[r2SCAN ΔSCF] amorphous InGaZnO4 (cooled at 270 K/ps), Ga atom (with a share of the trapped electrons; neighbours O at 1.89, 1.93 and 1.98 Å; nearest metal Zn at 2.56 Å; 1.68 Å from the defect) at an O vacancy (charge 0; the missing O was bonded to 1 In, 1 Ga and 2 Zn; nearest metals Zn at 1.7 Å, Zn at 1.7 Å, Ga at 1.7 Å, In at 2.4 Å and In at 3.4 Å) (remark: not checked against measurements; a learned potential made the glass; includes a lasting rearrangement of the glass): ΔEB(Ga 2p) with respect to the pristine-film Ga average = -0.55 eV
[r2SCAN-D4//ωB97X-D3(BJ)] gas-phase reaction of IrCl(CO)3 with NH3 giving the oxidative-addition product IrH(NH2)Cl(CO)3 (remark: the same calculation in ωB97M-V missed its lab check on activation energies): ΔH‡(298 K) relative to separated reactants on the singlet surface = 149.2 kJ mol⁻¹
[ωB97M-V/SMD//B3LYP-D4 with no outer waters] the aqueous equilibrium [In(H2O)6]³⁺ + C3H4N2 ⇌ [In(C3H4N2)(H2O)5]³⁺ + H2O, ligand, in any protonation state: pyrazole (remark: this method missed its lab check; the method's mean absolute error on like measurements is 8.1 log units; a structure keeps a stray imaginary mode): binding constant expressed as log10 K at 25 °C = 3.0, standard reaction free energy ΔG° at 25 °C = -17.0 kJ mol⁻¹
[ωB97X-D3(BJ)] gas-phase ligand exchange Rh(Me-amd)(CO)2 + AlH3 → RhH(CO)2 + AlH2(Me-amd), Me-amd: N,N'-dimethylacetamidinate: Rh-H distance (new bond, first product) = 1.52 Å, Mayer bond order (MBO) of the newly formed Rh–H bond in the first product = 0.92, Hirshfeld partial charge on the Rh atom of the first product = 0.08 e, d(Al–N) of the new bond in the second product = 1.93 Å, second-product Mayer bond order for the newly created Al–N bond = 1.31, partial atomic charge of aluminum in the second product (Hirshfeld method) = 0.39 e
[RPBE on r2SCAN+rVV10 geometries] single Al atom on a freestanding h-BN sheet, one layer thick, with a divacancy (remark: the same calculation in r2SCAN+rVV10 missed its lab check): Eb at the lowest-energy site, relative to the free atom (positive = bound) = 7.00 eV, energy at the most stable site relative to an adatom on the pristine sheet = -7.04 eV
[PBEsol on HSE06 geometries] alpha-quartz silicon dioxide (P3_221, no. 154), H_i-Sn_Si pair, charge 0, spin 1/2, about C1 symmetry, nucleus: Sn with 3 O at 1.94 to 2.01 Å, part of the defect and with the most spin: atomic spin population (Voronoi partitioning) = 0.448 electrons
[transition-state theory on HSE06-D3(BJ)//r2SCAN+rVV10] amorphous Al2O3 surface with an OH density of 7.2 nm⁻², reaction [C2H5O]* + Ru(tmm)(CO)3 → [C2H5O]Ru(tmm)(CO)2* + CO (Ru(tmm)(CO)3 = tricarbonyl(trimethylenemethane)ruthenium) at a full inhibitor layer of ethanol (bound by EtOH + OH* → C2H5O* + H2O; 5.4 per nm²), 1.11 nm² surface unit cell, gas-phase pressure of 10 Pa (remark: not checked against measurements; one patch of a glass that a learned potential made; the slab has a lower form; with estimated vibrations): common logarithm of the net per-site reaction rate in s⁻¹ at 150 °C, competition from other reactions ignored = -21.0, common logarithm of the net per-site reaction rate in s⁻¹ at 250 °C, competition from other reactions ignored = -17.3, common logarithm of the net per-site reaction rate in s⁻¹ at 350 °C, competition from other reactions ignored = -14.8
[RPBE + transition-state theory with a kT/h prefactor] SiO2 on Si(001) (model 2), Si dangling bond (backed by three Si, a centre of the Pb family) near the interface, 1.2 Å into the Si from interface 2, total charge 0, reaction: Si-H + H′2 → Si-H′ + HH′ (remark: one path at one site in one model; the reactants have a lower arrangement; the same calculation in HSE06 missed its lab check): order of magnitude, log10(k/s⁻¹), of the forward rate with zero-point vibrational energy correction at 125 °C = -14.6, order of magnitude, log10(k/s⁻¹), of the forward rate with zero-point vibrational energy correction at 400 °C = -3.1
[RPBE] single Ru adatom on Ru(0001), with a quarter layer of O in hcp hollows (2×2), not restricted to non-reactive adsorption (remark: the same calculation in r2SCAN+rVV10 missed its lab check; it reacts with the surface, and a lower structure may well be missing): adsorption energy relative to the isolated gas-phase atom (positive = exothermic) = 3.56 eV
[PBE0-D3(BJ)/SMD//B3LYP-D4] the aqueous cleavage of the Si-O bond of Si(OSiH3)2(OH)-OSiH3 (a cluster model of SiO2) by water, 3 further explicit waters, in pure water, associative path (remark: this method missed its lab check): G(product complex) − G(separated reactants) at 25 °C = 21.1 kJ mol⁻¹
[RPBE//rev-vdW-DF2] the reaction Mo(CH3C(CH2)(CH3)N)((CH3)3CN)* → Mo((CH3)3CN)* + CH3C(CH2)(CH3)N* on Si-terminated Mo3Si(110) (remark: this method puts whole depositions too far uphill): reaction energy with each species adsorbed separately = 0.24 eV
[ωB97M-V//ωB97X-D3(BJ)] gas-phase dissociative ionization e⁻ + SiH(NHtBu)2 → SiH(NHtBu)⁺ + NHtBu + 2 e⁻ (remark: not checked against measurements): thermodynamic energy threshold E_thr at 0 K = 10.33 eV
[PBE0-D3(BJ)/SMD//B3LYP-D4] aqueous-phase Si–F scission of SiF3-F by NH3, 3 additional explicit H₂O, etchant at 1 mol L⁻¹, alternative pathway (associative) rather than the lowest found (remark: this method missed its lab check; rough, as a constrained structure stands in for a saddle): activation free energy at 25 °C (largest rise from the reactants or any earlier minimum) = 77.7 kJ mol⁻¹
[rev-vdW-DF2] bare Mo(110), band of the Hf-Cl stretch of Cl bonded to Hf (one mode per cell) at the reacting site after the step HfCl4 → HfCl3* + Cl*, 1.1 nm² cell (remark: not checked against measurements; the product may have lower forms): IIR per cell (E ⊥ surface) = 18 km/mol
[ωB97M-V/SMD//B3LYP-D4] first transition structure for hydrolytic Si–N bond scission aided by H3PO4 in Si(NHSiH3)2(NH2)-NH2 (a molecular model of silicon nitride) in aqueous medium, 3 further explicit waters, etchant at 1 mol/L, associative path; at this point: Si-O forms: Wiberg bond order (WBO) of the silicon–nitrogen bond to the leaving group = 0.81, central Si atomic charge (IAO) = 1.73 e, IAO-derived partial atomic charge on the N being displaced = -0.99 e, Wiberg bond index (WBI) for the incipient Si–O bond = 0.22
[rev-vdW-DF2//r2SCAN+rVV10] α-AlF3(01-12) with one added AlF3 unit, ligand transfer F* + NbCl5 → Cl* + NbFCl4, which hands Cl to the added Al atom (originally bonded to 5 F), 1.92 nm² cell (remark: not checked against measurements): initial-state adsorption energy E_ads (negative values indicate binding) = -1.46 eV, reaction energy from the separated reactants to the separated products = 0.10 eV, reaction energy from the separated reactants to the adsorbed products, before desorption = -1.24 eV, energy of the desorbed gaseous product relative to its adsorbed state = 1.33 eV
[scalar-relativistic r2SCAN] free pair of neutral scandium and tellurium atoms, lowest-energy spin-unrestricted solution found: N↑ − N↓ at 0.7 Å separation = 1, N↑ − N↓ at 0.8 Å separation = 1, N↑ − N↓ at 0.9 Å separation = 1, N↑ − N↓ at 1 Å separation = 1, N↑ − N↓ at 1.1 Å separation = 3, N↑ − N↓ at 1.2 Å separation = 3
[RPBE] silicon (Fd-3m, no. 227), ordered substitutional alloy with As occupying 1/8 of the Si sites, Si7As (P-43m), uncharged cell, stretched in the [111] direction with all other strains free to relax: σ_true (tension, ε = 1%) = 1.06 GPa, σ_true (tension, ε = 2.5%) = 2.64 GPa, σ_true (tension, ε = 5%) = 5.26 GPa, σ_true (tension, ε = 7.5%) = 7.80 GPa, σ_true (tension, ε = 10%) = 9.61 GPa, σ_true (tension, ε = 12.5%) = 10.9 GPa
[r2SCAN+rVV10] AlN(10-10) slab with a single H adsorbed on every top-layer N and a single NH2 on every top-layer Al, gain peak (mostly the N-C stretch of CH2 bonded to C and N) in the infrared difference spectrum (after less before, reacting groups only, field normal to the surface, 20 cm-1 line width) of the step N-H* + Hf(NEtMe)4 → N-Hf(NEtMe)3* + HNEtMe, cell covering 0.9 square nanometres (remark: noisy force constants; the product may have lower forms): harmonic frequency = 1166 1/cm
[DFT-r2SCAN] a-InGaZnO (In:Ga:Zn = 1:3:6), Zn atom (bonded to 4 O; 3.68 Å from the defect) (the lower in shift of 2 such) at an O vacancy holding one H (charge -1; as H on metal; the missing O was bonded to 1 Ga and 3 Zn; nearest metals Zn at 1.4 Å, Zn at 1.4 Å, Zn at 1.6 Å, Zn at 3.4 Å and Zn at 3.4 Å) (remark: not checked against measurements; a learned potential made the glass; metals trap two of the electrons, and in HSE06 such forms are almost never as stable as charge +1; without the cell's charged background, about 0.2 eV higher per unit of positive charge; with the core hole its sign may differ): Zn 1s binding energy shift without final-state effects, relative to the Zn average in the defect-free film = 0.01 eV, Zn 1s binding energy shift in the initial-state approximation, relative to the same atom without the defect = 0.08 eV
[DFT-r2SCAN] polar orthorhombic (Pca21) Hf0.5Zr0.5O2 with Sc on 6.25% of the cation sites and compensating vacancies on 1.56% of the O sites, clamped to the polar phase's (001) plane at -2% biaxial strain, in its own lowest orientation, one quasi-random Hf15Zr15Sc2O63 cell (remark: not checked against measurements): ΔE relative to the polar Pca2_1 film = -24.4 meV per formula unit
[r2SCAN with half a core hole] a-InGaZnO (In:Ga:Zn = 4:2:3), O atom (neighbours In at 2.05 Å (which has 5 O), In at 2.10 Å (5 O), In at 2.11 Å (6 O)), quenched, defect-free, sample ID 2, 1 eV broadening applied, energy calibrant: measured ZnO peak (remark: such values missed their lab check; a learned potential made the glass): O K-edge absorption onset at a cross section of 0.25 Mb = 531.40 eV, absorption-weighted mean photon energy ⟨E⟩ at the O K edge from 528 to 548 eV = 538.40 eV, energy position of peak 1 of 3 in the O K-edge X-ray absorption near-edge structure = 533.4 eV, photon energy of O K-edge absorption peak 2 of 3 = 536.8 eV, photon energy at the 3rd of 3 O K-edge absorption maxima = 541.4 eV
[DFT-HSE06] V_C near the interface of SiO2 on the polar faces of 4H-SiC, 0.6 Å from interface 2 toward the 4H-SiC bulk, C face (000-1) of 4H-SiC in contact with SiO2, Si-coordinated site, CN = 4 (remark: one site in one model): total spin magnetic moment (q = -2) = 0.00 μB, closest Si–Si distance across the vacancy at charge -2 = 2.35 Å
[TASK on r2SCAN geometries] R3m InGaZnO4 with 11.1% of the In atoms replaced by Zr (1.4×10²¹ cm⁻³), crystalline, Ga and Zn in distinct layers, ordered neutral dopants, lattice constants fixed at pristine r2SCAN values, SOC neglected (remark: not checked against measurements): height of the Fermi level above the conduction band bottom in the undoped crystal with the same free-electron density and a uniform neutralising background = 1.262 eV
[PBE0-D3(BJ)] gaseous La(iPrCp)3: shortest centre–ligand La–C bond length = 2.791 Å, longest La–C distance from central atom to ligand = 2.870 Å, IAO atomic charge at the La center = 1.09 e, q(La) of the central atom from Bader analysis = 1.86 e
[DD-PBE0] substitutional F on the O site in amorphous In-Zn-O (In:Zn = 1:5), O site initially coordinated by four Zn (1.94, 1.94, 1.96, 1.96 Å), Fermi level at the CBM, chemical potentials from ½F2 and ½O2 (remark: a learned potential made the glass; not checked against measurements; one site in one model; includes a lasting rearrangement of the glass): charged-state formation energy (q = +1) = -0.49 eV, charged-state formation energy (q = -1) = 0.29 eV
[HSE06//r2SCAN+rVV10] β-Si3N4(10-10) after 3.0 exchange reactions per nm² on the bare surface, each replacing 2 N with 3 O, reaction 2 N(surface) + 3 H2O(g) → 3 O(surface) + 2 NH3(g), simulation cell with a 1.32 nm² cross-section parallel to the surface (remark: not checked against measurements; a rebuilt layer, which a real surface needn't reach; this coverage is unstable against its neighbours, or a lower structure was missed): average reaction energy from zero to this coverage = -6.12 eV, mean energy of reaction for raising the coverage from 2.3 per nm² to this value = -3.68 eV
[rev-vdW-DF2] cyclo[C(CH2CH3)(SiH3)CHCHCHCH] adsorbed on Si-terminated CoSi2(111) (remark: this method missed its lab check on binding energies): adsorption Gibbs free energy ΔG_ads(T, p) at T = 200 °C and p = 10 Pa, harmonic approximation = 0.71 eV, adsorption Gibbs free energy ΔG_ads(T, p) at T = 300 °C and p = 10 Pa, harmonic approximation = 0.97 eV, adsorption Gibbs free energy ΔG_ads(T, p) at T = 400 °C and p = 10 Pa, harmonic approximation = 1.23 eV
[DFT-PBEsol] phosphorus replacing molybdenum at a (112)[1-10] symmetrical tilt boundary in C11b MoSi2, boundary loaded with 1.22 solute atoms per nm² (remark: not checked against measurements): segregation energy relative to the equivalent site in bulk MoSi2 (negative if bound), most stable site = -2.42 eV
[r2SCAN-D4//ωB97X-D3(BJ)] electron-impact cracking of BH(NH2)2 gas to BH(NH2)⁺ + NH2 + 2e⁻ (remark: not checked against measurements): thermodynamic energy threshold E_thr at 0 K = 12.32 eV
[HSE06 on r2SCAN+rVV10 geometries] H-WSTe/WSe2 van der Waals bilayer (AbA BaB, upper layer ordered Te-W-S from the interface), atomic planes listed from the bottom, A/B/C for anions, layers strained to share one in-plane unit cell (remark: not checked against measurements): calculated VBM–CBM gap = 1.12 eV
[r2SCAN-D4//ωB97X-D3(BJ)] the reactant complex of the gas-phase insertion WCl5 + SiH2 → W(SiH2Cl)Cl4, doublet (remark: not checked against measurements; strong spin-orbit coupling is left out): relative enthalpy ΔH at 298 K (isolated reactants taken as zero) = -130.3 kJ mol⁻¹